HSE06 on r²SCAN geometries predicts that a Zn atom (neighbours O at 1.92, 1.92, 2.09 and 2.32 Å; nearest metal Zn at 2.83 Å; 2.21 Å from the defect) at an O vacancy (charge +1; the missing O was bonded to 1 In, 1 Ga and 2 Zn; nearest metals Ga at 1.9 Å, Zn at 2.2 Å, Zn at 2.3 Å, In at 2.4 Å and Zn at 3.3 Å) in amorphous form of InGaZnO₄ (remark: not checked against measurements; a learned potential made the glass; it may ionize in a larger cell; the isotropic part lacks core polarization; this form is never the stable one in HSE06) has an A_iso(⁶⁷Zn) of 34.1 MHz, a smallest-magnitude principal value of the ⁶⁷Zn hyperfine tensor of 28.7 MHz, a ⁶⁷Zn hyperfine tensor eigenvalue of second-largest magnitude of 32.2 MHz and a ⁶⁷Zn HFC tensor principal value of greatest magnitude of 41.2 MHz.